Compound; Symmetry; System; experiment; Theory; Remark; Result
zinc blende gallium(III) nitride; -; -; band gap = 3.28 eV (zincblende, 0 K); DFT-PBE; -; "calculated largest gap near EF 1.565 eV; calculated energy gap between occupied and unoccupied states 1.565 eV"
MgCuAl2; Cmcm; (001) surface, 14.2 Å film; -; DFT-PBEsol; -; specific surface energy 1.54 J/m2
trigonal MgCd2Zn3O6; P3m1, No. 156; Ag substituting for Zn (site 2 of 3), 1 in every 9 substituted; -; DFT (LDA); doubtful: it includes the strain energy of another functional's geometry; ΔE_sub 3.82 eV
rhombohedral tungsten disulphide; -; 2D form, 3L; -; r2SCAN+rVV10; doubtful; EA 4.00 eV
trigonal TaNbCN; P3m1, No. 156; O substituting for N, doped with 25% oxygen and biaxially strained by -0.5% in the (0001) plane; -; DFT-r2SCAN; -; D(E) averaged from about 0.4 eV below to about 0.4 eV above EF 0.357 states/eV per atom
hexagonal BN (boron nitride); P-6m2, No. 187; neutral B vacancy (site 1 of 2), 36 atoms/cell; -; rev-vdW-DF2; doubtful: the moment doesn't fit the electron count, so bands are partly filled on this k-mesh; "net spin magnetization integrated over the cell 1.73 Bohr magnetons; maximum site-projected spin moment 0.335 Bohr magnetons"
trigonal GaAlN2; P3m1, No. 156; neutral Al vacancy, 36 atoms/cell; -; HSE06@PBE; -; "calculated largest gap near EF 1.949 eV; calculated energy gap between occupied and unoccupied states 0.584 eV; net spin magnetization integrated over the cell 3 Bohr magnetons; maximum site-projected spin moment 0.236 Bohr magnetons"
cubic Sr (strontium); Fm-3m, No. 225; -; bulk modulus = 12.1 GPa; DFT-PBE; doubtful: differences from other cells or methods may come from unequal k-meshes, smearings or other settings; bulk modulus B0 12 GPa
2H-WSSe; P63mc; sheet, 1 layer; -; DFT (LDA); doubtful; EA 3.51 eV
rhombohedral Cd8TeS3Se4; R3m, No. 160; -; -; PET-OMat-S (machine-learned potential); -; "elastic constant C44 12.86 GPa; highest phonon frequency at q = 0 for the cell used in the calculation 247.9 1/cm; mixing enthalpy with respect to R3m Cd2SSe and R3m Cd2TeSe 7.215 meV atom⁻¹; Voigt-Reuss-Hill Poisson ratio ν_VRH 0.353; polycrystalline longitudinal sound velocity 3.569 km/s; transverse wave speed cT in a polycrystalline solid 1.702 km/s"
GaBSb2; R3m; neutral Ga vacancy, 28-atom cell, from the pure elements; -; DFT-PBE; doubtful: it includes the strain energy of another functional's geometry; formation energy E_f -0.22 eV
monoclinic MoSSe; Cm, No. 8; 2D form, 2L; -; rev-vdW-DF2; -; effective mass of electrons 0.63 m_e
tetragonal InGaAl2N4; I-4, No. 82; (100) surface, 4.6 Å thick layer; -; PET-OMat-S (machine-learned potential); -; specific surface energy 2.04 J/m2
rhombohedral InAlNSb; R3m, No. 160; -; -; revTPSS; doubtful; D(E) averaged from about 0.4 eV below to about 0.4 eV above EF 0.231 states/eV per atom
Nb4CN3; Pm-3m; -; -; PET-OMat-S (machine-learned potential); -; bulk modulus B0 275 GPa
monoclinic MgSc3In3HfO12; C2, No. 5; -; -; MACE-MPA-0+D3(BJ) (machine-learned potential); -; bulk modulus B0 105 GPa